crystal & symmetry & system & method & remark & result \\
\hline
Ti2AlN & P63/mmc & Ga migration by the vacancy mechanism, on Al's site, paired with a vacancy of Al & optB86b-vdW on r²SCAN geometries & not checked against measurements & E_b(solute–vacancy), with E_b > 0 for attraction 0.06 eV \\
Al(acac)(CH3)2 adsorbed on Mo(111) & - & acac: acetylacetonate & optB88-vdW//rev-vdW-DF2 & the same calculation in rev-vdW-DF2 missed its lab check & ΔE_f [Al(s), CH₄(g), H₂O(g), H₂(g) reference] 1.07 eV \\